DFT results

Q: What does r²SCAN on HSE06 geometries give for Si-site Al in ZrSiO4 [I41/amd] (charge +1, spin 1, about C2 symmetry, nucleus: O with 1 Si at 1.63 Å and 2 Zr at 2.13 to 2.32 Å, 2.79 Å from the atom with the most spin, mean of 2 alike) (remark: a lower, rearranged state exists)?
A: The ¹⁷O nuclear quadrupole coupling e²Qq/h is 2.71 MHz and the Voronoi spin population of the atom is 0.050 electrons.

Q: What does RPBE on r²SCAN+rVV10 geometries give for a shorted capacitor of polar (Pca21) Hf0.5Zr0.5O2 (001) between Mo(110) electrodes (8 cation planes thick, ordered alloy, bcc Mo strained to fit the film, abrupt single-domain model, polarization counted from cubic fluorite, with Sr in place of all the outermost cations and 1 O removed for each outermost cation at its top interface, at the bottom electrode) (remark: the same calculation in r2SCAN+rVV10 missed its lab check; includes any change in the interface's bonding)?
A: The switching-induced shift of the electron injection barrier (P away from minus toward the electrode) is 0.39 eV.

Q: What does HSE06 give for Mg on Si's site next to interstitial F in 4H-SiC [P63mc] (4H polytype, charge 0, spin 1/2, on the quasi-cubic site of Si, about Cs symmetry)?
A: The total spin-up minus spin-down population of the C atoms is 0.90 electrons, the total spin-up minus spin-down population of the F atoms is 0.02 electrons, the total spin-up minus spin-down population of the Mg atoms is 0.04 electrons and the total spin-up minus spin-down population of the Si atoms is 0.03 electrons.

Q: What does HSE06 on r²SCAN geometries give for an H atom (neighbours Zn at 1.69 Å (which has 4 O), In at 1.83 Å (5 O); nearest O at 2.58 and 2.60 Å) at an O vacancy holding one H (charge -1; as H on metal; the missing O was bonded to 3 In and 1 Zn; nearest metals In at 2.1 Å, In at 2.1 Å, In at 2.4 Å, Zn at 2.4 Å and Zn at 3.0 Å) in amorphous InGaZnO4 (remark: such values missed their lab check, which had only other elements; a learned potential made the glass; it may ionize in a larger cell; metals trap two of the electrons, and in HSE06 such forms are almost never as stable as charge +1)?
A: The electric quadrupole coupling constant C_Q of the ²H nucleus is 0.050 MHz and the quadrupole asymmetry parameter η is 0.71.

Task: estimate the RPBE//rev-vdW-DF2 result for the reaction HCHO* → HCO* + H* on Mo(110) precovered with 8.9 Cl per nm² (1.12 nm² cell) (remark: the layer rearranges into a higher form than its reference, and a lower one may exist).
Answer: reverse reaction barrier with respect to separately adsorbed products 0.67 eV and transition-state energy relative to that on the clean surface, both referenced to the gas phase 2.43 eV

Q: What does RPBE + harmonic transition-state theory on rescaled r²SCAN geometries and vibrations give for interstitial Br (Br_i) diffusion in Ni2Si [Pnma] (stable site: Br in place of Si, Si pushed out, slowest path, the [010] direction) (remark: not checked against measurements; the whole cell distorts with the interstitial, so it may depend much on the cell's size; the small cell strains the interstitial, raising its energy; the small cell strains the saddle, raising its energy; the whole cell distorts at a saddle, so it may depend much on the cell's size; one saddle of the network is mostly a move of host atoms, with an assumed prefactor; an unconverged hop may be higher; a lower path may have been missed; most of the impurity would be trapped at vacancies, so a measured diffusivity would be lower)?
A: The base-10 logarithm of the diffusivity D (m²/s) at 100 °C is -18.0, the base-10 logarithm of the diffusivity D (m²/s) at 400 °C is -13.3, the base-10 logarithm of the diffusivity D (m²/s) at 800 °C is -11.2, the Arrhenius activation energy E_a of diffusion at 400 °C is 0.78 eV and the common logarithm of the diffusion frequency factor D₀ in m²/s at 400 °C is -7.4.

Q: What does HSE06 (partly with r²SCAN force constants) + T-matrix and Boltzmann transport give for Al-site Pt in alpha-Al2O3 (off-centre Pt configuration, q = -3, n_def = 1 × 10^20 cm^-3, phonon–electron scattering omitted, directional avg.) (remark: the same calculation in r2SCAN missed its lab check on dopants that give free carriers; the defect's scattering is probably a little low; may not be converged in the phonon mesh)?
A: The lattice contribution to thermal conductivity at 300 K including boundary scattering with L_b = 20 nm is 8.89 W m-1 K-1, the lattice contribution to thermal conductivity at 300 K including boundary scattering with L_b = 100 nm is 12.3 W m-1 K-1 and the lattice contribution to thermal conductivity at 300 K including boundary scattering with L_b = 1000 nm is 16.0 W m-1 K-1.

Q: What does optB88-vdW on rev-vdW-DF2 geometries give for an ordered monolayer of the alkyne C10H18 (R-C≡CH → RCC* + ½ H2, R = octyl) on bare Pt(111) substrate (5 molecules per square nanometre, with 1 in the computational cell) (remark: this kind of calculation missed its lab check; such changes were mostly too negative; noisy by about 0.05 eV)?
A: The work function shift relative to the uncoated surface is -2.24 eV.

Task: estimate the HSE06 result for an O atom (bonded to 3 Hf at 2.01 to 2.11 Å; 2.5 Å from the defect's centre; 4.5 Å into the amorphous HfO2 from the SiO2/HfO2 interface nearest the channel's upper face) at an O vacancy (charge 0; 3.5 Å into the amorphous HfO2 from the SiO2/HfO2 interface nearest the channel's upper face) in a stack of (001) silicon with HfO2 over an interlayer of SiO2 (remark: one small model of the interface).
Answer: IAO-derived net atomic charge q(O) in the ground state -0.76 e

Task: estimate the RPBE ΔSCF on r²SCAN+rVV10 geometries result for a C atom (bonded to 3 H and C; one of 4 alike) of intact adsorbed Hf(NEtMe)4 on adsorbate-free W(110) (surface coverage 0.67 nm⁻²) (remark: its lab check passed, but had no case like this; the hole is probably overscreened in this small cell; a charge-transfer final state, so the main line may lie higher).
Answer: C 1s BE (vs. E_F, one-point calibration to experiment) 285.39 eV

Task: estimate the r2SCAN result for P on Se's site in zinc-blende ZnSe [F-43m] (net spin 1 μB at charge 0 and 0 μB at charge -1) (remark: depends on the cell's size; such energies were too low in their lab check).
Answer: vertical emission energy for radiative capture of an electron by the defect in charge state 0 1.59 eV, Franck-Condon photoionization energy for electron release from charge -1 1.79 eV, E_em for hole capture at q = -1 (vertical, if radiative) 0.09 eV and vertical valence-band-to-defect transition energy, initial charge 0 0.29 eV

Task: estimate the HSE06 (relaxed in HSE06) result for Cl_i in a-In-Ga-Zn-O (In:Ga:Zn = 5:1:6) (mean over sites, Fermi level at the conduction band minimum, against ½Cl2) (remark: a learned potential made the glass; not checked against measurements).
Answer: E_f (q = -1) -0.57 eV